First-principles data

compound & space group & method & remark & result \\
\hline
Sr2AlNbO6 & P4/mmm & r²SCAN+rVV10 & - & hole conductivity effective mass (directional harmonic mean) 1.266 m_e \\
Bi4SOSe2Cl4 & Cm & rVV10 & - & hole conductivity effective mass (directional harmonic mean) 1.049 m_e; frequency of the highest optical mode at Γ in the computed cell 396.6 cm-1 \\
PbLi2GeS3Se & Cm & DFT-PBEsol & doubtful & hole conductivity effective mass (directional harmonic mean) 0.703 m_e \\
Mg6S2Te3Se & Cm & EV93 & - & hole conductivity effective mass (directional harmonic mean) 0.553 m_e \\
Zn2SnSe4 & I-4 & OFR2 & - & hole conductivity effective mass (directional harmonic mean) 0.273 m_e \\
MgCu2InGaS5 & Cm & DFT-r2SCAN & - & hole conductivity effective mass (directional harmonic mean) 0.537 m_e; frequency of the highest optical mode at Γ in the computed cell 393.9 cm-1; mixing energy relative to MgCu2In2S5 and MgCu2Ga2S5 in the Cm structure 3.623 meV atom⁻¹ \\
Y2ScCu2AgO6 & C2 & DFT-r2SCAN & doubtful & hole conductivity effective mass (directional harmonic mean) 4.191 m_e \\
Sr3Sc2Cu2O5Se2 & I4/mmm & DFT-r2SCAN & - & hole conductivity effective mass (directional harmonic mean) 0.948 m_e \\
GaCd2NaO4 & I-42m & DFT-PBEsol & - & hole conductivity effective mass (directional harmonic mean) 0.579 m_e; polycrystalline shear modulus in the Voigt-Reuss-Hill approximation 21.04 GPa; aggregate Young's modulus Y (VRH) 58.17 GPa; C11 132.7 GPa; C12 78.56 GPa \\
Mg2Ba2O2SeTe & P3m1 & SOGGA & - & hole conductivity effective mass (directional harmonic mean) 0.477 m_e \\
Ba6Te2S3Se & C2 & MS0 & - & hole conductivity effective mass (directional harmonic mean) 0.607 m_e \\
AlNaNH & P6_3mc & DFT (LDA) & - & hole conductivity effective mass (directional harmonic mean) 1.204 m_e \\